{"formula": "MoReS2Te2", "sg": "P-6m2", "xc": "DFT-LDA", "density of states within about 0.2 eV of the Fermi level [states/eV per atom]": 0.340}
{"formula": "rock salt ZnSe", "xc": "GGA-PBEsol", "density of states within about 0.2 eV of the Fermi level [states/eV per atom]": 0.350, "mean Fermi velocity [10⁵ m/s]": 4.905}